Calculated properties

FeN3O3Br [P63mc], at 3 GPa
functional: MGGAC
remark: doubtful
mean electron mass: 4.95 electron masses